Formula, Symmetry, Case, Functional, Remark, Result
orthorhombic NbMnP(010) surface, "Pnma, no. 62", d_slab = 5.4 Å, DFT (r2SCAN), doubtful: it includes the strain energy of another functional's geometry, surface energy 2.18 J/m²
orthorhombic SnGe5, "Imm2, no. 44", -, PET-OMAD-S (machine-learned potential), -, volume 24.6 Å³ per atom